Simulation summary

Formula & Case & Method & Remark & Result \\
\hline
O vacancy near the SiO$_2$/Si$_{0.75}$Ge$_{0.25}$(110) interface, with Si$_{0.75}$Ge$_{0.25}$ strained to Si & 4.7 Å into the amorphous SiO2 from interface 2, at a site bonded to 2 Si & DFT-HSE06 & one site in one model & net spin polarization N↑ − N↓ in charge state +1 1 μ_B; closest Si–Si distance across the vacancy at charge +1 4.63 Å; largest atomic Hirshfeld spin population, on Si, charge state +1 0.66 μ_B \\
O vacancy with added 2 H near the interface of orthorhombic Hf0.5Zr0.5O2(100) on amorphous SiO2 & 0.3 Å into the orthorhombic Hf0.5Zr0.5O2 from interface 1 & DFT-HSE06 & one site in one model; the passivant doesn't stay bonded at the defect & net spin polarization N↑ − N↓ in charge state +4 0.00 μ_B \\
one O atom on free-standing monolayer h-BN with a single B vacancy & at the transition state for passing through & r2SCAN+rVV10 & a lower path may be missing & magnetic moment from the integrated net spin density 1 μ_B \\
O-deficient site (V_O) with added N close to the a-HfO$_2$/a-In$_3$GaZn$_2$O$_8$ interface & 0.0 Å into the amorphous HfO2 from interface 2 & DFT-HSE06 & one site in one model & net spin polarization N↑ − N↓ in charge state 0 1 μ_B; N–Zn bond length, the shortest bond of the N atom, in charge state 0 1.984 Å; atomic charge of N in the intrinsic atomic orbital basis, charge state 0 -0.90 e; largest atomic Hirshfeld spin population, on N, charge state 0 0.71 μ_B \\
interstitial H near the interface of HfO2/SiO2 on Si(110) & 2.7 Å into the amorphous SiO2 from interface 3, the second interface of SiO2 with HfO2, bonded to 1 O at charge +1, bonded to 1 Hf at charge -1 & DFT-HSE06 & one site in one model & net spin polarization N↑ − N↓ in charge state 0 1 μ_B; atomic charge of H in the intrinsic atomic orbital basis, charge state 0 0.01 e; largest atomic Hirshfeld spin population, on H, charge state 0 0.86 μ_B \\
monolayer puckered GeS (free-standing) containing Ge_S & - & DFT-HSE06 & the same atoms are lower as another defect; such sites, shapes and spins missed their lab check & total spin magnetisation (q = +2) 0.0 μ_B; total spin magnetisation (q = +1) 1 μ_B; total spin magnetisation (q = 0) 0.0 μ_B; total spin magnetisation (q = -1) 1 μ_B; total spin magnetisation (q = -2) 0.0 μ_B \\
Si occupying one C site near the interface between (11$\bar{2}$0)-oriented 4H-SiC and its SiO$_2$ overlayer & 0.3 Å into the 4H-SiC from interface 2, at a site bonded to 1 O + 3 Si & DFT-HSE06 & one site in one model & net spin polarization N↑ − N↓ in charge state 0 0.00 μ_B; Si–O bond length, the shortest bond of the Si atom, in charge state 0 1.662 Å; atomic charge of Si in the intrinsic atomic orbital basis, charge state 0 0.40 e \\
one N atom on free-standing pristine hexagonal bilayer SiO2 & at its deepest site & HSE06-D3(BJ) on r2SCAN+rVV10 geometries & a lower state that displaces an atom of the sheet isn't counted & magnetic moment from the integrated net spin density 3 μ_B; calculated electronic bandgap at the Gamma point (periodic sheet, 84 atoms) 5.13 eV \\
N vacancy near the interface of SiO$_2$ on Si$_3$N$_4$ & 5.8 Å into the amorphous Si3N4 from interface 1, at a site bonded to 3 Si & DFT-HSE06 & one site in one model; the carrier is trapped on other atoms nearby & net spin polarization N↑ − N↓ in charge state +2 1 μ_B; closest Si–Si distance across the vacancy at charge +2 2.38 Å; largest atomic Hirshfeld spin population, on N, charge state +2 0.59 μ_B \\
V_N near the Si$_3$N$_4$/Si(001) interface & 2.1 Å into the amorphous Si3N4 from interface 1, at a site bonded to 3 Si & DFT-HSE06 & one site in one model & net spin polarization N↑ − N↓ in charge state 0 1 μ_B; closest Si–Si distance across the vacancy at charge 0 2.40 Å; largest atomic Hirshfeld spin population, on Si, charge state 0 0.42 μ_B \\
a Si vacancy near the interface of pseudomorphic Si0.75Ge0.25 on Si(001) & 4.8 Å into the Si from interface 1, at a site bonded to 4 Si & DFT-HSE06 & one site in one model & net spin polarization N↑ − N↓ in charge state +2 0.00 μ_B; closest Si–Si distance across the vacancy at charge +2 3.86 Å \\
N3≡Ga• dangling bond near the SiO$_2$/Al$_{0.25}$Ga$_{0.75}$N polar-face interfaces & 0.5 Å into the Al0.25Ga0.75N from interface 1, the metal face, (0001), of Al0.25Ga0.75N against SiO2 & DFT-HSE06 & one site in one model & net spin polarization N↑ − N↓ in charge state -1 0.00 μ_B; Ga–N bond length, the shortest bond of the Ga atom, in charge state -1 2.175 Å; atomic charge of Ga in the intrinsic atomic orbital basis, charge state -1 0.35 e \\
vacancy–substitutional complex V_Se–Mn_Mo in a freestanding 2H-MoSe$_2$ sheet & - & DFT-HSE06 & the spin is unsure; may be a broken-symmetry spin state; such sites, shapes and spins missed their lab check & total spin magnetisation (q = 0) 1 μ_B \\
an extra La atom in amorphous AlN & charge +1, mean over cells & DFT-r2SCAN & a learned potential made the glass & total magnetic moment in the initial state of migration 0 μ_B; La nearest-neighbor distance before migration 2.34 Å; host strain energy at the start of the migration path 7.20 eV \\
pair of Cl-on-S defects facing each other across a suspended 2H-MoS$_2$ monolayer & - & DFT-HSE06 & such sites, shapes and spins missed their lab check & total spin magnetisation (q = +2) 0.0 μ_B; total spin magnetisation (q = +1) 1 μ_B; total spin magnetisation (q = 0) 2 μ_B \\
O vacancy near the amorphous Al$_2$O$_3$/amorphous InGaZn$_4$O$_7$ interface & 3.8 Å into the amorphous InGaZn4O7 from interface 2, at a site bonded to 1 Ga + 1 In + 1 Zn & DFT-HSE06 & one site in one model & net spin polarization N↑ − N↓ in charge state +1 1 μ_B; shortest Ga-In distance across the vacancy in charge state +1 3.52 Å; largest atomic Hirshfeld spin population, on In, charge state +1 0.42 μ_B \\
vanadium on W's site in free-standing monolayer WSe2 (2H) under 2% biaxial tension & - & DFT-HSE06 & such sites, shapes and spins missed their lab check & total spin magnetisation (q = +1) 2 μ_B; minimum V–Se distance for defect charge +1 2.51 Å; Bader charge on V (q = +1) 1.31 e; total spin magnetisation (q = 0) 1 μ_B; minimum V–Se distance for defect charge 0 2.49 Å; Bader charge on V (q = 0) 1.31 e \\
O vacancy with 2 N in place of 2 O beside it near the interface of amorphous HfO$_2$ on amorphous In$_2$O$_3$ & 0.0 Å into the amorphous HfO2 from interface 1 & DFT-HSE06 & one site in one model; the defect moves or rebonds away from this site & net spin polarization N↑ − N↓ in charge state +3 1 μ_B; largest atomic Hirshfeld spin population, on N, charge state +3 0.45 μ_B \\
oxygen vacancy complexed with sulfur in the vicinity of the interface of amorphous Al$_2$O$_3$ with bixbyite-type In$_2$O$_3$(001) & 0.1 Å into the amorphous Al2O3 from interface 1 & DFT-HSE06 & one site in one model & net spin polarization N↑ − N↓ in charge state +1 1 μ_B; S–Al bond length, the shortest bond of the S atom, in charge state +1 2.27 Å; atomic charge of S in the intrinsic atomic orbital basis, charge state +1 -0.10 e; largest atomic Hirshfeld spin population, on S, charge state +1 0.45 μ_B \\
O-deficient site (V_O) with added S close to the a-Al$_2$O$_3$/a-In$_3$GaZn$_2$O$_8$ interface & 0.4 Å into the amorphous In3GaZn2O8 from interface 1 & DFT-HSE06 & one site in one model & net spin polarization N↑ − N↓ in charge state 0 0.00 μ_B; S–Ga bond length, the shortest bond of the S atom, in charge state 0 2.243 Å; atomic charge of S in the intrinsic atomic orbital basis, charge state 0 -0.60 e \\
near-interfacial V_O defect (neighbor substitution: 2 Hf → 2 La) in the all-amorphous HfO$_2$/InGaZn$_4$O$_7$ heterostructure & 0.2 Å into the amorphous HfO2 from interface 1 & DFT-HSE06 & one site in one model & net spin polarization N↑ − N↓ in charge state +2 0.00 μ_B \\
O vacancy with 2 N in place of 2 O beside it near the interface of amorphous SiO$_2$ on amorphous InGaZnO$_4$ & 1.3 Å into the amorphous InGaZnO4 from interface 1 & DFT-HSE06 & one site in one model & net spin polarization N↑ − N↓ in charge state 0 0.00 μ_B \\
S adatom on the Se side of free-standing monolayer Janus 2H-MoSSe & - & DFT-HSE06 & such sites, shapes and spins missed their lab check & total spin magnetisation (q = 0) 0.0 μ_B; total spin magnetisation (q = -1) 1 μ_B \\
germanium dangling bond with two Si back-bonds and one Ge back-bond near the SiO$_2$/Si$_{0.5}$Ge$_{0.5}$(001) interface, Si$_{0.5}$Ge$_{0.5}$ relaxed & 0.9 Å into the Si0.5Ge0.5 from interface 1 & DFT-HSE06 & one site in one model & net spin polarization N↑ − N↓ in charge state 0 1 μ_B; Ge–Si bond length, the shortest bond of the Ge atom, in charge state 0 2.408 Å; atomic charge of Ge in the intrinsic atomic orbital basis, charge state 0 -0.11 e; largest atomic Hirshfeld spin population, on Ge, charge state 0 0.60 μ_B \\